Calculated properties

Compound, Symmetry, System, Functional, Remark, Result
SiO2(101) surface in the α-cristobalite phase with a silanol number of 4.9 OH/nm² (single silanols), -, "etch step (*O)3SiBr + HCl(g) → (*O)3SiCl + HBr(g) (HCl replacing Br), 1.63 nm² surface cell", HSE06-D3(BJ)//r2SCAN+rVV10 with a CCSD(T) cluster correction, r2SCAN+rVV10 missed its lab check on barriers, activation barrier (from the adsorbed state) 2.37 eV; transition-state energy (relative to the separated reactants) 1.91 eV; reverse barrier (from the adsorbed products) 2.25 eV
gallium-doped 3C-SiC (F-43m) with [Ga_Si] = 4.5×10²⁰ cm⁻³ (0.926% of that sublattice), -, "regularly spaced neutral dopants, constrained to the pristine r2SCAN cell, no SO coupling", r2SCAN meta-GGA, the same calculation in HSE06 missed its lab check, theoretical change in the band gap (undoped host with as many holes in jellium) 0.011 eV; optical effective mass (undoped host with as many holes in jellium) 0.683 m_e; unscreened plasma energy (undoped host with as many holes in jellium) 0.951 eV
uncovered (111) face of iridium, -, "F atom (bonded to Ir of the surface; one of 2 alike) of reacted XeF2 (split into Xe (on Ir) and 2 × F (on Ir)), θ = 0.98 nm⁻²", r2SCAN+rVV10, other products may be lower, bond length F-Ir (to the surface) 1.94 Å; height above the adsorbate-free surface's top heavy atom 2.0 Å
amorphous InGaZnO4 of low density (5.53 g/cm³), -, "In atom (bonded to 5 O; 3.17 Å from the defect) at interstitial H (charge -1; as H on metal; nearest metals Zn at 1.6 Å, Ga at 2.0 Å, Zn at 3.0 Å, Zn at 3.1 Å and In at 3.2 Å)", LAK on r2SCAN geometries, "such values missed their lab check, which had only other elements; a learned potential made the glass; usually not the lowest form at this charge", quadrupole coupling C_Q of ¹¹⁵In 161 MHz
HCN* dissociation to CN* + H* on the TiN(100) surface exposing both N and Ti, -, -, rev-vdW-DF2, this method missed its lab check, activation barrier from the adsorbed reactant 0.79 eV; energy of the transition state relative to the gas-phase reactant 0.14 eV
diamond cubic Si, Fd-3m, "Al on Si's site next to interstitial Ni, in its lowest form at each charge", DD-r2SCAN, -, lowest principal value of the elastic dipole (positive if it expands the crystal) (charge 0) 2.4 eV; middle principal value of the elastic dipole (positive if it expands the crystal) (charge 0) 7.5 eV; highest principal value of the elastic dipole (positive if it expands the crystal) (charge 0) 10.6 eV
gas-phase reaction Ta(NtBu)(NEt2)3 + H2 → Ta(NtBu)H(NEt2)2 + HNEt2, -, -, PBE0-D3(BJ), not checked against measurements, "activation enthalpy at 298 K (one step, from separated reactants) 98.3 kJ/mol; activation entropy at 298 K and 1 bar (one step, from separated reactants) -128 J/(mol K)"
polar orthorhombic (Pca21) ZrO2 with Si on 6.25% of the cation sites and uncompensated vacancies on 1.56% of the O sites, -, "stress-free, one quasi-random Zr30Si2O63 cell, single domain, axis 1 the long one and 3 along the polarization as counted from fluorite", r2SCAN meta-GGA, not checked against measurements, piezoelectric constant e33 -1.49 C/m²; piezoelectric constant e31 -1.59 C/m²; piezoelectric constant e32 -1.33 C/m²; piezoelectric constant e15 -0.24 C/m²; piezoelectric constant e24 0.75 C/m²
Rh2Si, "Pnma, no. 62", "randomly placed Si atoms on Rh sites, c = 6.2/100 per lattice site, or 9% relative to Rh sites only, static ions, directional average", r2SCAN + Kubo-Greenwood on PBEsol geometries, not checked against measurements; the perfect host distorts too, residual resistivity 166 μΩ cm; residual resistivity per defect concentration 27 μΩ cm per % of sites
TS geometry for migration of atomic sulfur into the RuAl(100) surface terminated by Al, -, "sulfur coverage 1.4 nm⁻², connecting the most favorable sites on the surface and at most 2.15 Å beneath it", rev-vdW-DF2, the saddle leads to a state with a displaced host atom, largest displacement of a host atom 2.56 Å; strain energy of the host lattice 4.63 eV
Cu3Au-type PtCu3, -, -, RPBE, not checked against measurements, Fermi surface area summed over both spins 33.3 Å⁻²; mean Fermi velocity 7.69 ×10⁵ m/s; density of states at the Fermi level 0.439 states/(eV atom)
SiF2 + F⁺ + 2e⁻ channel in the electron ionization of gas-phase SiF3, -, -, CCSD(T)//ωB97X-D3(BJ), not checked against measurements, thermochemical threshold energy at 0 K 21.83 eV
amorphous InZnO_x (In/Zn = 1/3), -, "O atom (bonded to 2 In and 2 Zn; 2.88 Å from the defect) at an O vacancy holding one H (charge +1; as H on metal; the missing O was bonded to 1 In and 3 Zn; nearest metals Zn at 1.9 Å, Zn at 1.9 Å, Zn at 2.5 Å, In at 2.7 Å and In at 3.3 Å)", HSE06 on r2SCAN geometries, such values missed their lab check; a learned potential made the glass; the structure isn't a minimum in HSE06, quadrupole coupling C_Q of ¹⁷O 1.94 MHz
amorphous indium gallium zinc oxide with an atomic ratio of In:Ga:Zn = 1:3:6, -, "Ga atom (bonded to 4 O; 3.54 Å from the defect) at an O vacancy holding one H (charge -1; as H on metal; the missing O was bonded to 1 Ga and 3 Zn; nearest metals Ga at 1.7 Å, Zn at 2.0 Å, Zn at 2.7 Å, Zn at 3.1 Å and Zn at 3.2 Å)", r2SCAN meta-GGA, "not checked against measurements; a learned potential made the glass; it may ionize in a larger cell; metals trap two of the electrons, and in HSE06 such forms are almost never as stable as charge +1; without the cell's charged background, about 0.2 eV higher per unit of positive charge; with the core hole its sign may differ", initial-state Ga 1s binding-energy shift (relative to its element's mean in the defect-free film) 0.62 eV; initial-state Ga 1s binding-energy shift (relative to the same atom without the defect) 0.03 eV
a Ga dangling bond (backed by three N) near the interface of SiO2 on the polar faces of GaN, -, "0.7 Å into the GaN from interface 1, the Ga face, (0001), of GaN against SiO2, Fermi level at the VBM of GaN, against H2 molecules", r2SCAN meta-GGA, one site in one model; not checked against measurements, formation energy from the H-passivated site (charge +1) -1.26 eV; formation energy from the H-passivated site (charge 0) 1.05 eV; formation energy from the H-passivated site (charge -1) 4.12 eV
Al4Ca, I4/mmm, "Ca on Al's site, site of multiplicity 4 and symmetry -4m2", r2SCAN + dilute-defect thermodynamics with r2SCAN vibrations, not checked against measurements, log10 of the equilibrium concentration per lattice site at 400 °C (stoichiometric crystal) -19.1; log10 of the equilibrium concentration per lattice site at 400 °C (0.2 at.% excess Al) -23.3; log10 of the equilibrium concentration per lattice site at 400 °C (0.2 at.% excess Ca) -2.8
gaseous GeCl2, -, -, ωB97X-D3(BJ), -, dipole moment 2.05 D
4H-silicon carbide, -, "B–B complex (B_C–B_C), 4H polytype, charge +1, spin 1/2, on the quasi-cubic site of C and the quasi-cubic site of C, about C1 symmetry, nucleus: Si with 3 C at 1.88 to 1.89 Å and 1 B at 1.95 Å, 3.46 Å from the atom with the most spin", DD-PBE0 on HSE06 geometries, probably depends on the cell's size; the isotropic part lacks core polarization, isotropic ²⁹Si hyperfine coupling a 10.7 MHz; axial ²⁹Si hyperfine coupling b (A∥ = a + 2b) -3.57 MHz
"PhSH adsorbed on hydroxylated monoclinic HfO2(-111), with 2.3 terminal OH and 2.3 bridging OH per nm²", -, "undissociated, 0.76 molecules/nm²", RPBE-D3//r2SCAN+rVV10, not checked against measurements, adsorption energy (negative if bound) -1.16 eV
neutral Te atom interacting with a neutral Tl atom in vacuum, -, "lowest state found, a positive value means Tl is the positive end of the dipole", scalar-relativistic r2SCAN, -, dipole moment (1.5 Å apart) -0.09 D; dipole moment (1.6 Å apart) 0.16 D; dipole moment (1.8 Å apart) 0.67 D; dipole moment (2 Å apart) 1.27 D; dipole moment (2.2 Å apart) 1.95 D; dipole moment (2.4 Å apart) 2.68 D
GaAs (F-43m) with C on 3.12% of the As sites (6.9×10²⁰ cm⁻³), -, "periodic array of neutral dopants, at the undoped r2SCAN lattice, no spin-orbit coupling", r2SCAN meta-GGA, not checked against measurements, "dopant scattering potential for holes (rms matrix element times cell volume, between states 0.55 Å⁻¹ apart and 0.27 eV from the band edge) 48 eV Å³"
HF-induced Si–O bond scission in Si(CH3)(OH)2–OSi(OH)3 (low-k OSG cluster model) in water, -, "3 additional explicit water molecules, 1 M etchant, associative pathway, not the lowest path found", PBE0-D3(BJ)/SMD//B3LYP-D4, this method missed its lab check, Gibbs energy barrier at 25 °C (largest rise from the reactants or any minimum reached first) 73.8 kJ/mol
gas-phase dissociation InH(OH)2⁺ (rearranged) → InH(OH)⁺ + OH, -, -, ωB97M-V//ωB97X-D3(BJ), not checked against measurements, dissociation energy at 0 K 3.37 eV
SrTiO3 in the amorphous state, -, "reaction Sr-O + H2O → Sr-OH + H-O of one molecule with one Sr-O bond, one 2.76 Å bond, chosen for its low-lying saddle point, between the attacked Sr (bonded to 7 O) and the leaving O (bonded to 2 Ti and 2 Sr, at 93°, 95° and 135° to the bond)", PBE0-D3(BJ) on r2SCAN+rVV10 geometries, not checked against measurements; a learned potential made the glass; other bonds change too; the search is unsure in glasses with a metal, energy of the molecule beside the bond before it reacts (relative to the free gas and the empty glass) -0.85 eV
Σ3 (0001) twin boundary in corundum Al2O3, -, -, GGA-PBEsol, not checked against measurements, grain boundary energy 0.696 J/m²
gaseous InMe2(NMe3), -, name: dimethyl(trimethylamine)indium, binary-encounter-Bethe (BEB) theory on Hartree-Fock orbitals with an ωB97M-V threshold, not checked against measurements, total electron-impact ionization cross section at 50 eV 19.8 Å²; total electron-impact ionization cross section at 70 eV 20.9 Å²; total electron-impact ionization cross section at 100 eV 20.3 Å²; total electron-impact ionization cross section at 200 eV 16.2 Å²; total electron-impact ionization cross section at 500 eV 9.65 Å²; total electron-impact ionization cross section at 1000 eV 5.89 Å²
[Sn(SO4)(OH)2(H2O)3](aq), -, "octahedral, singlet, ligand bound by 1 sulfuryl O; ligand, in any protonation state: sulfate", ωB97M-V/SMD//B3LYP-D4 with no outer waters, -, intrinsic atomic orbital charge on Sn 2.00 e; intrinsic atomic orbital charge on the SO4 ligand -1.44 e; mean intrinsic atomic orbital charge per hydroxide ligand -0.53 e; mean intrinsic atomic orbital charge per water ligand 0.17 e; intrinsic atomic orbital charge on the most positive H 0.454 e
"one Ti atom on free-standing monolayer 1H-WSe2 with two Se vacancies, one in each face and as close as they can be", -, where it lands, r2SCAN+rVV10, -, Bader charge of Ti 1.10 e; Hirshfeld moment of Ti 0.00 μB; net spin moment 0 μB; shortest Ti-W distance 2.56 Å
Cl-passivated Si(001)-(2×1), -, "reaction PH3(g) + Cl* → PH2* + HCl(g) (exchange with a surface group; the two bonds swap partners) at a surface Ge atom next to Si, 2.36 nm² surface cell", r2SCAN+rVV10, not checked against measurements, activation barrier (from the adsorbed state) 0.67 eV; transition-state energy (relative to the separated reactants) 0.54 eV; reverse barrier (from an intermediate) 0.33 eV
an intermediate of the gas-phase reaction WCl5 + Si(NH2)4 → W(NHSi(NH2)3)Cl4 + HCl, -, "doublet, whose only reacting bonds are the old H-N and the new W-N; second reactant: a molecular model of an amino group; surface modeled: silicon nitride", PW6B95-D3(BJ)//ωB97X-D3(BJ) (ωB97X-V for some structures), not checked against measurements; strong spin-orbit coupling is left out, enthalpy at 298 K relative to the separated reactants -43.8 kJ/mol
molybdenum disilicide, "I4/mmm, no. 139", "free-standing 1.81 nm thick (110) film, slab of 8 atomic layers, ordered F adlayer (5.6 atoms/nm²) on the top surface, 300 K, transport along [1-10]", RPBE on rescaled r2SCAN geometries, not checked against measurements, ballistic conductance per width (Fermi level shifted by -0.2 eV) 8.25 G₀/nm; ballistic conductance per width (Fermi level shifted by -0.1 eV) 6.67 G₀/nm; ballistic conductance per width (Fermi level shifted by +0.1 eV) 6.04 G₀/nm; ballistic conductance per width (Fermi level shifted by +0.2 eV) 6.48 G₀/nm
bare GaAs(110), -, "Br atom (bonded to Ga of the surface) of reacted HBr (split into Br (on Ga) and H (on As)), coverage 0.74 per nm²", r2SCAN ΔSCF on r2SCAN+rVV10 geometries, "its lab check passed, but had no case like this; other products may be lower", "core-level Br 3d5/2 binding energy (from the vacuum level of the adsorbate-free surface, calibrated to one measured line) 73.02 eV"